Relaxed structures from a DFT study of Ni on Al's site at the 1/2⟨110⟩ 60° dislocation in Al (Fm-3m)

They can include metastable forms and reference structures, such as a clean host or a free molecule. Learned potentials proposed many of the starting structures, and made any amorphous part.

The defect in the dipole's cell (Al629Ni), relaxed in PBEsol with the first 423 atoms held:
630
Lattice="43.3893 0 -0.7098 1.2841 27.7781 0.7352 0 0 8.5178" pbc="T T T"
Al 25.912 0.876 -0.267
Al 20.826 1.059 -0.305
Al 42.283 10.453 -0.291
Al 39.009 12.646 -0.262
Al 30.989 0.85 -0.162
Al 27.617 3.15 -0.191
Al 22.583 3.271 -0.233
Al 24.313 5.518 -0.17
Al 40.767 8.048 -0.192
Al 37.442 10.248 -0.186
Al 36.067 0.99 -0.058
Al 32.639 3.179 -0.118
Al 37.671 3.33 -0.068
Al 29.294 5.449 -0.14
Al 34.268 5.519 -0.109
Al 39.254 5.678 -0.104
Al 35.867 7.873 -0.133
Al 41.154 1.187 -0.003
Al 42.734 3.523 -0.03
Al 2.209 8.272 0.344
Al 3.698 10.674 0.251
Al 0.896 5.864 0.652
Al 35.736 26.431 0.666
Al 2.873 1.386 0.794
Al 4.491 3.717 0.83
Al 39.265 24.295 0.781
Al 44.328 24.488 0.819
Al 40.845 26.63 0.753
Al 41.233 19.77 0.943
Al 42.745 22.14 0.854
Al 8.019 1.49 0.991
Al 42.991 15.171 1.014
Al 39.718 17.365 1.043
Al 23.372 0.953 1.127
Al 18.273 1.177 1.109
Al 13.153 1.408 1.09
Al 9.747 3.768 1.118
Al 6.125 5.994 1.135
Al 41.42 12.756 1.096
Al 28.449 0.841 1.194
Al 25.104 3.194 1.203
Al 20.053 3.373 1.179
Al 14.944 3.61 1.175
Al 21.814 5.596 1.242
Al 43.195 8.152 1.166
Al 39.868 10.345 1.187
Al 33.527 0.907 1.316
Al 30.129 3.143 1.265
Al 35.153 3.246 1.332
Al 26.805 5.466 1.262
Al 31.78 5.468 1.298
Al 36.758 5.592 1.316
Al 16.768 5.804 1.251
Al 41.759 5.77 1.322
Al 11.492 6.012 1.274
Al 18.676 8.045 1.302
Al 38.322 7.954 1.264
Al 13.914 8.303 1.338
Al 38.609 1.086 1.392
Al 40.196 3.424 1.367
Al 9.278 8.399 1.398
Al 15.6 10.571 1.396
Al 10.841 10.766 1.463
Al 12.485 13.056 1.479
Al 14.131 15.335 1.505
Al 9.285 15.421 1.545
Al 15.8 17.611 1.541
Al 2.543 26.828 1.519
Al 4.59 8.361 1.597
Al 6.091 10.733 1.584
Al 7.673 13.087 1.55
Al 4.438 15.35 1.617
Al 1.169 17.57 1.647
Al 6.042 17.709 1.586
Al 10.927 17.733 1.557
Al 2.744 19.945 1.594
Al 12.593 20.028 1.586
Al 7.667 20.05 1.58
Al 4.342 22.299 1.57
Al 14.298 22.302 1.631
Al 9.317 22.37 1.6
Al 5.97 24.639 1.578
Al 7.621 26.969 1.622
Al 2.851 12.971 1.67
Al 16.026 24.549 1.694
Al 10.992 24.67 1.651
Al 12.698 26.944 1.728
Al 1.298 10.569 1.763
Al 17.784 26.762 1.766
Al 1.9 3.621 2.147
Al 38.295 26.529 2.14
Al 0.314 1.288 2.159
Al 3.465 5.945 2.217
Al 36.709 24.197 2.152
Al 41.802 24.394 2.223
Al 43.389 26.731 2.198
Al 5.437 1.463 2.298
Al 43.678 19.864 2.326
Al 40.24 22.048 2.268
Al 7.12 3.751 2.441
Al 43.83 12.869 2.449
Al 42.132 17.473 2.403
Al 38.805 19.665 2.425
Al 20.826 1.059 2.534
Al 15.714 1.298 2.523
Al 10.59 1.477 2.476
Al 42.283 10.453 2.548
Al 40.58 15.061 2.495
Al 25.912 0.876 2.572
Al 27.617 3.15 2.649
Al 22.583 3.271 2.606
Al 17.508 3.488 2.596
Al 12.357 3.721 2.583
Al 40.767 8.048 2.648
Al 39.009 12.646 2.577
Al 30.989 0.85 2.677
Al 32.639 3.179 2.722
Al 29.294 5.449 2.7
Al 24.312 5.518 2.669
Al 34.268 5.519 2.73
Al 19.304 5.694 2.663
Al 39.254 5.678 2.736
Al 14.176 5.92 2.684
Al 8.78 6.023 2.666
Al 35.867 7.873 2.706
Al 16.274 8.166 2.736
Al 37.442 10.248 2.653
Al 36.067 0.99 2.781
Al 41.154 1.187 2.837
Al 37.671 3.33 2.771
Al 42.734 3.523 2.809
Al 11.592 8.408 2.785
Al 17.988 10.436 2.791
Al 13.221 10.698 2.846
Al 6.946 8.365 2.88
Al 8.466 10.761 2.934
Al 14.886 12.964 2.875
Al 10.078 13.096 2.929
Al 11.711 15.399 2.942
Al 5.264 13.044 3.023
Al 6.861 15.402 2.995
Al 3.602 17.651 3.031
Al 8.484 17.739 2.988
Al 13.367 17.689 2.969
Al 5.204 20.01 3.003
Al 15.051 19.967 3.008
Al 10.131 20.057 3.002
Al 1.852 22.226 2.984
Al 6.83 22.35 3.002
Al 11.806 22.353 3.037
Al 3.457 24.572 2.968
Al 8.481 24.676 3.034
Al 5.082 26.911 2.983
Al 3.698 10.674 3.091
Al 2.017 15.271 3.087
Al 16.796 22.224 3.058
Al 18.557 24.448 3.121
Al 13.506 24.626 3.097
Al 10.161 26.978 3.105
Al 2.209 8.272 3.184
Al 20.337 26.644 3.191
Al 15.237 26.868 3.173
Al 0.896 5.864 3.491
Al 35.736 26.431 3.505
Al 2.873 1.386 3.633
Al 39.265 24.295 3.62
Al 40.845 26.63 3.592
Al 4.491 3.717 3.669
Al 42.745 22.14 3.694
Al 44.328 24.488 3.658
Al 8.019 1.49 3.83
Al 41.233 19.77 3.782
Al 18.273 1.177 3.948
Al 13.153 1.408 3.929
Al 41.42 12.756 3.935
Al 42.991 15.171 3.853
Al 39.718 17.365 3.882
Al 28.449 0.841 4.033
Al 23.372 0.953 3.966
Al 25.104 3.194 4.042
Al 20.053 3.373 4.018
Al 14.944 3.61 4.014
Al 9.747 3.768 3.958
Al 6.125 5.994 3.974
Al 43.195 8.152 4.005
Al 39.868 10.345 4.027
Al 30.129 3.143 4.105
Al 26.805 5.466 4.102
Al 31.78 5.468 4.137
Al 21.814 5.596 4.082
Al 16.768 5.804 4.09
Al 11.492 6.012 4.114
Al 18.676 8.045 4.142
Al 38.322 7.954 4.104
Al 33.527 0.907 4.155
Al 38.609 1.086 4.231
Al 35.153 3.246 4.171
Al 40.196 3.424 4.206
Al 36.758 5.592 4.155
Al 41.759 5.77 4.161
Al 13.914 8.303 4.177
Al 9.278 8.399 4.238
Al 15.6 10.571 4.235
Al 10.841 10.766 4.302
Al 12.485 13.056 4.318
Al 14.131 15.335 4.344
Al 4.59 8.361 4.436
Al 6.091 10.733 4.423
Al 7.673 13.087 4.389
Al 9.285 15.421 4.384
Al 15.8 17.611 4.38
Al 6.042 17.709 4.425
Al 10.927 17.733 4.397
Al 2.744 19.945 4.433
Al 12.593 20.028 4.425
Al 7.667 20.05 4.419
Al 4.342 22.299 4.409
Al 9.317 22.37 4.44
Al 5.97 24.639 4.417
Al 2.543 26.828 4.358
Al 2.851 12.971 4.509
Al 4.438 15.35 4.456
Al 1.169 17.57 4.487
Al 14.298 22.302 4.47
Al 16.026 24.549 4.533
Al 10.992 24.67 4.49
Al 7.621 26.969 4.461
Al 1.298 10.569 4.602
Al 17.784 26.762 4.605
Al 12.698 26.944 4.567
Al 0.314 1.288 4.998
Al 1.9 3.621 4.986
Al 36.709 24.197 4.991
Al 38.295 26.529 4.98
Al 43.389 26.731 5.037
Al 5.437 1.463 5.137
Al 3.465 5.945 5.056
Al 40.24 22.048 5.107
Al 41.802 24.394 5.062
Al 42.132 17.473 5.243
Al 43.678 19.864 5.165
Al 10.59 1.477 5.316
Al 7.12 3.751 5.281
Al 43.83 12.869 5.289
Al 40.58 15.061 5.334
Al 38.805 19.665 5.265
Al 25.912 0.876 5.411
Al 20.826 1.059 5.374
Al 15.714 1.298 5.362
Al 22.583 3.271 5.445
Al 17.508 3.488 5.436
Al 12.357 3.721 5.422
Al 42.283 10.453 5.387
Al 39.009 12.646 5.417
Al 30.989 0.85 5.516
Al 27.617 3.15 5.488
Al 29.294 5.449 5.539
Al 24.312 5.518 5.508
Al 19.304 5.694 5.502
Al 14.176 5.92 5.523
Al 8.78 6.023 5.506
Al 35.867 7.873 5.545
Al 40.767 8.048 5.487
Al 37.442 10.248 5.493
Al 36.067 0.99 5.62
Al 32.639 3.179 5.561
Al 37.671 3.33 5.61
Al 42.734 3.523 5.648
Al 34.268 5.519 5.57
Al 39.254 5.678 5.575
Al 16.274 8.166 5.576
Al 11.592 8.408 5.624
Al 17.988 10.436 5.63
Al 41.154 1.187 5.676
Al 6.946 8.365 5.72
Al 13.221 10.698 5.685
Al 14.886 12.964 5.714
Al 8.466 10.761 5.773
Al 10.078 13.096 5.768
Al 6.861 15.402 5.835
Al 11.711 15.399 5.781
Al 8.484 17.739 5.827
Al 13.367 17.689 5.809
Al 5.204 20.01 5.842
Al 15.051 19.967 5.847
Al 10.131 20.057 5.841
Al 1.852 22.226 5.823
Al 6.83 22.35 5.841
Al 3.457 24.572 5.807
Al 5.082 26.911 5.823
Al 3.698 10.674 5.93
Al 5.264 13.044 5.863
Al 2.017 15.271 5.926
Al 3.602 17.651 5.871
Al 16.796 22.224 5.897
Al 11.806 22.353 5.877
Al 13.506 24.626 5.936
Al 8.481 24.676 5.873
Al 10.161 26.978 5.945
Al 2.209 8.272 6.023
Al 18.557 24.448 5.96
Al 20.337 26.644 6.031
Al 15.237 26.868 6.012
Al 0.896 5.864 6.33
Al 35.736 26.431 6.344
Al 40.845 26.63 6.432
Al 2.873 1.386 6.472
Al 4.491 3.717 6.508
Al 42.745 22.14 6.533
Al 39.265 24.295 6.459
Al 44.328 24.488 6.497
Al 41.233 19.77 6.622
Al 8.019 1.49 6.669
Al 42.991 15.171 6.692
Al 39.718 17.365 6.722
Al 23.372 0.953 6.806
Al 18.273 1.177 6.787
Al 13.153 1.408 6.769
Al 9.747 3.768 6.797
Al 6.125 5.994 6.814
Al 43.195 8.152 6.845
Al 41.42 12.756 6.775
Al 28.449 0.841 6.873
Al 30.129 3.143 6.944
Al 25.104 3.194 6.882
Al 20.053 3.373 6.858
Al 14.944 3.61 6.853
Al 26.805 5.466 6.941
Al 21.814 5.596 6.921
Al 16.768 5.804 6.929
Al 38.322 7.954 6.943
Al 39.868 10.345 6.866
Al 33.527 0.907 6.995
Al 35.153 3.246 7.01
Al 40.196 3.424 7.046
Al 31.78 5.468 6.976
Al 36.758 5.592 6.995
Al 41.759 5.77 7
Al 11.493 6.012 6.953
Al 18.676 8.045 6.981
Al 13.914 8.303 7.016
Al 38.609 1.086 7.071
Al 9.278 8.399 7.077
Al 15.6 10.571 7.074
Al 10.841 10.766 7.142
Al 7.673 13.087 7.228
Al 12.485 13.056 7.157
Al 14.131 15.335 7.183
Al 9.285 15.421 7.223
Al 15.8 17.611 7.219
Al 10.927 17.733 7.236
Al 4.342 22.299 7.248
Al 2.543 26.828 7.197
Al 4.59 8.361 7.275
Al 6.091 10.733 7.262
Al 2.851 12.971 7.348
Al 4.438 15.35 7.295
Al 1.169 17.57 7.326
Al 6.042 17.709 7.265
Al 2.744 19.945 7.273
Al 12.593 20.028 7.264
Al 7.667 20.05 7.258
Al 14.298 22.302 7.31
Al 9.317 22.37 7.279
Al 5.97 24.639 7.256
Al 10.992 24.67 7.33
Al 7.621 26.969 7.301
Al 1.298 10.569 7.442
Al 16.026 24.549 7.372
Al 17.784 26.762 7.445
Al 12.698 26.944 7.406
Al 0.314 1.288 7.838
Al 1.9 3.621 7.826
Al 36.709 24.197 7.831
Al 38.295 26.529 7.819
Al 3.465 5.945 7.895
Al 40.24 22.048 7.947
Al 41.802 24.394 7.901
Al 43.389 26.731 7.876
Al 5.437 1.463 7.977
Al 43.678 19.864 8.005
Al 7.12 3.751 8.12
Al 43.83 12.869 8.128
Al 42.132 17.473 8.082
Al 38.805 19.665 8.104
Al 15.714 1.298 8.202
Al 10.59 1.477 8.155
Al 40.58 15.061 8.174
Al 17.508 3.488 8.275
Al 12.357 3.721 8.262
Al 19.304 5.694 8.341
Al 8.78 6.023 8.345
Al 14.176 5.92 8.362
Al 16.274 8.166 8.415
Al 11.592 8.408 8.464
Al 17.988 10.436 8.47
Al 13.221 10.698 8.524
Al 6.946 8.365 8.559
Al 8.466 10.761 8.613
Al 14.886 12.964 8.553
Al 10.078 13.096 8.607
Al 11.711 15.399 8.621
Al 13.367 17.689 8.648
Al 3.457 24.572 8.647
Al 5.264 13.044 8.702
Al 6.861 15.402 8.674
Al 3.602 17.651 8.71
Al 8.484 17.739 8.667
Al 5.204 20.01 8.681
Al 15.051 19.967 8.687
Al 10.131 20.057 8.68
Al 1.852 22.226 8.663
Al 16.796 22.224 8.737
Al 6.83 22.35 8.681
Al 11.806 22.353 8.716
Al 8.481 24.676 8.713
Al 5.082 26.911 8.662
Al 2.017 15.271 8.766
Al 18.557 24.448 8.8
Al 13.506 24.626 8.776
Al 10.161 26.978 8.784
Al 20.337 26.644 8.87
Al 15.237 26.868 8.852
Al 34.174 12.469 -0.156
Al 26.02 7.794 -0.126
Al 30.944 7.77 -0.12
Al 21.111 7.943 -0.125
Al 27.686 10.1 -0.098
Al 32.567 10.112 -0.125
Al 22.818 10.219 -0.08
Al 29.323 12.425 -0.084
Al 30.957 14.716 -0.091
Al 24.492 12.5 -0.044
Al 26.167 14.82 -0.02
Al 29.311 19.359 0.061
Al 24.708 19.54 0.128
Al 27.114 21.764 0.186
Al 32.474 21.815 0.338
Al 28.853 24.043 0.346
Al 23.669 24.211 0.288
Al 25.46 26.41 0.375
Al 30.587 26.324 0.473
Al 34.115 24.097 0.633
Al 37.713 21.954 0.81
Al 38.169 14.951 1.142
Al 36.396 19.548 1.116
Al 36.593 12.549 1.214
Al 34.898 17.147 1.21
Al 28.48 7.764 1.297
Al 33.406 7.81 1.298
Al 23.562 7.858 1.291
Al 25.251 10.139 1.33
Al 30.124 10.087 1.31
Al 35.007 10.168 1.269
Al 31.752 12.417 1.305
Al 28.518 14.786 1.331
Al 33.349 14.774 1.279
Al 30.062 17.045 1.32
Al 20.394 10.319 1.353
Al 26.907 12.45 1.353
Al 22.076 12.596 1.392
Al 17.281 12.84 1.433
Al 23.753 14.872 1.42
Al 25.475 17.122 1.391
Al 31.639 19.437 1.418
Al 18.944 15.115 1.466
Al 20.641 17.387 1.507
Al 27.042 19.357 1.491
Al 22.351 19.658 1.566
Al 17.506 19.88 1.587
Al 29.818 21.786 1.637
Al 24.428 21.902 1.622
Al 19.307 22.125 1.639
Al 26.259 24.088 1.721
Al 21.103 24.333 1.706
Al 28.02 26.341 1.826
Al 22.897 26.522 1.779
Al 31.483 24.061 1.866
Al 33.17 26.354 2.002
Al 35.143 21.871 2.085
Al 37.306 17.25 2.538
Al 35.755 14.852 2.633
Al 26.019 7.794 2.714
Al 30.942 7.773 2.72
Al 21.11 7.941 2.713
Al 27.686 10.092 2.738
Al 32.566 10.113 2.716
Al 29.323 12.416 2.748
Al 34.171 12.471 2.683
Al 30.916 14.748 2.737
Al 32.484 17.084 2.708
Al 34.008 19.455 2.701
Al 22.814 10.213 2.758
Al 24.482 12.486 2.793
Al 19.675 12.711 2.832
Al 26.126 14.758 2.825
Al 27.773 17.045 2.772
Al 21.341 14.988 2.863
Al 16.545 15.237 2.908
Al 23.045 17.255 2.892
Al 18.23 17.508 2.947
Al 29.327 19.419 2.906
Al 24.726 19.509 2.959
Al 19.947 19.774 3.001
Al 27.102 21.778 3.029
Al 21.843 22.016 3.05
Al 23.67 24.207 3.13
Al 32.484 21.822 3.178
Al 28.853 24.042 3.185
Al 25.462 26.405 3.214
Al 30.587 26.324 3.31
Al 34.117 24.1 3.471
Al 37.711 21.952 3.649
Al 38.169 14.951 3.981
Al 34.892 17.145 4.049
Al 36.395 19.545 3.956
Al 28.48 7.767 4.137
Al 33.406 7.81 4.137
Al 23.56 7.855 4.131
Al 30.123 10.092 4.15
Al 35.008 10.169 4.108
Al 31.746 12.43 4.143
Al 36.592 12.548 4.052
Al 33.332 14.779 4.116
Al 25.247 10.134 4.17
Al 20.393 10.316 4.192
Al 26.905 12.419 4.195
Al 22.073 12.59 4.232
Al 28.522 14.742 4.21
Al 30.109 17.065 4.211
Al 17.282 12.842 4.272
Al 23.727 14.86 4.261
Al 18.949 15.117 4.308
Al 25.42 17.113 4.287
Al 20.648 17.387 4.347
Al 31.658 19.447 4.258
Al 27.032 19.373 4.361
Al 22.362 19.658 4.408
Al 17.507 19.88 4.426
Al 29.823 21.795 4.481
Al 24.428 21.888 4.462
Al 19.307 22.126 4.479
Al 21.103 24.333 4.545
Al 26.259 24.076 4.566
Al 22.897 26.523 4.618
Al 31.488 24.063 4.706
Al 28.018 26.336 4.665
Al 33.171 26.354 4.841
Al 35.142 21.873 4.924
Al 37.305 17.25 5.376
Al 34.171 12.472 5.522
Al 35.754 14.852 5.468
Al 34.013 19.456 5.544
Al 26.019 7.793 5.553
Al 30.942 7.773 5.558
Al 21.11 7.941 5.553
Al 27.685 10.09 5.583
Al 32.566 10.113 5.551
Al 22.814 10.212 5.6
Al 29.324 12.411 5.597
Al 24.482 12.484 5.634
Al 30.916 14.75 5.604
Al 26.124 14.751 5.644
Al 32.492 17.085 5.566
Al 19.675 12.712 5.671
Al 21.342 14.989 5.709
Al 16.545 15.237 5.747
Al 27.764 17.042 5.728
Al 23.043 17.256 5.749
Al 29.328 19.425 5.735
Al 18.229 17.508 5.786
Al 24.733 19.511 5.829
Al 19.946 19.774 5.837
Al 27.101 21.756 5.889
Al 21.842 22.017 5.891
Al 32.482 21.817 6.019
Al 28.854 24.037 6.026
Al 23.67 24.21 5.965
Al 25.461 26.406 6.052
Al 30.587 26.322 6.151
Al 34.116 24.099 6.311
Al 37.712 21.954 6.489
Al 38.169 14.951 6.82
Al 36.399 19.547 6.796
Al 35.007 10.169 6.947
Al 36.593 12.549 6.891
Al 34.901 17.147 6.89
Al 28.479 7.764 6.977
Al 33.406 7.81 6.975
Al 23.563 7.857 6.971
Al 25.251 10.137 7.01
Al 30.123 10.085 6.991
Al 20.395 10.319 7.032
Al 26.907 12.446 7.039
Al 31.752 12.417 6.982
Al 33.348 14.775 6.955
Al 22.077 12.595 7.073
Al 17.281 12.84 7.111
Al 28.519 14.775 7.085
Al 23.752 14.868 7.106
Al 18.945 15.115 7.148
Al 30.067 17.056 7.099
Al 31.644 19.437 7.099
Al 25.459 17.106 7.165
Al 20.641 17.386 7.189
Al 27.051 19.293 7.243
Al 22.351 19.658 7.244
Al 17.506 19.88 7.265
Al 29.815 21.778 7.329
Al 24.422 21.908 7.3
Al 19.307 22.125 7.317
Al 26.261 24.086 7.403
Al 21.103 24.334 7.384
Al 31.482 24.059 7.543
Al 28.02 26.341 7.505
Al 22.897 26.522 7.457
Al 33.168 26.352 7.681
Al 35.138 21.869 7.764
Al 37.309 17.25 8.216
Al 35.757 14.851 8.31
Al 32.487 17.077 8.397
Al 34.004 19.452 8.382
Al 19.675 12.713 8.51
Al 21.35 14.99 8.546
Ni 27.768 16.923 8.464
Al 16.542 15.237 8.586
Al 23.05 17.26 8.581
Al 18.226 17.508 8.626
Al 19.945 19.774 8.678
Al 21.84 22.018 8.729
